Calculated properties

r2SCAN+rVV10 predicts that a-Al34.6Ba5.5Sr5.5O37.6N16.9 (remark: a learned potential made the glass) has a material density of 3.69 g/cc. r2SCAN+rVV10 gives a-Si21.4B7.3Zr5.9O65.5 (remark: a learned potential made the glass) a material density of 2.64 g/cc. r2SCAN+rVV10 gives amorphous indium-antimony-tellurium (11 at.% In, 12 at.% Sb and 77 at.% Te) (remark: a learned potential made the glass) a material density of 5.88 g/cc. r2SCAN+rVV10 gives a-In14.7Al11.2Sn6.6Ga6.2O61.3 (remark: a learned potential made the glass) a material density of 5.72 g/cc. r2SCAN+rVV10 gives a-Al30.6Si8.6O55.9N4.9 (remark: a learned potential made the glass) a material density of 3.011 g/cc, a Young's modulus E of 149.839 GPa, a cation coordination number (mean) of 4.444, an avg. bond length of 1.787 angstrom and a formation energy of -2.967 eV per atom. r2SCAN+rVV10 gives a-Si21.5O54.8Na23.7 (remark: a learned potential made the glass; the cells have voids) a material density of 2.34 g/cc. r2SCAN+rVV10 predicts that a-Hf32.5Al6.2O35.6N25.8 (remark: a learned potential made the glass) has a material density of 9.095 g/cc, a Young's modulus E of 161.972 GPa, a cation coordination number (mean) of 5.678, an avg. bond length of 2.096 angstrom and a formation energy of -2.763 eV per atom. r2SCAN+rVV10 gives amorphous Sb25Ag7Se68 (remark: a learned potential made the glass) a material density of 5.29 g/cc.